Computed values

r²SCAN gives a complex of a vacant oxygen site and gallium replacing zirconium in m-zirconia (q = -1, 3-fold coordinated O site, host O–Zr bond lengths 2.05–2.16 Å) (remark: such values missed their lab check, which had only other elements) a Zr 3d binding energy shift relative to defect-free bulk in the initial-state approximation (single atom 2.5 Å from the defect centre) of -0.24 eV, a Zr 3d binding energy shift relative to defect-free bulk in the initial-state approximation (single atom 2.6 Å from the defect centre) of 0.06 eV, a Zr 3d binding energy shift relative to defect-free bulk in the initial-state approximation (single atom 4.0 Å from the defect centre) of -0.31 eV, a Zr 3d binding energy shift relative to defect-free bulk in the initial-state approximation (single atom 4.2 Å from the defect centre) of -0.34 eV, a Zr 3d binding energy shift relative to defect-free bulk in the initial-state approximation (single atom 4.4 Å from the defect centre) of -0.31 eV and a Zr 3d binding energy shift relative to defect-free bulk in the initial-state approximation (single atom 4.8 Å from the defect centre) of -0.37 eV.